{"formula": "SrCaPt₃Cu", "sg": "R3m", "xc": "r2SCAN meta-GGA", "atomic volume [Å³/atom]": 18.7}
{"formula": "W₃V", "sg": "Fm3̄m", "xc": "mBEEF", "atomic volume [Å³/atom]": 14.8}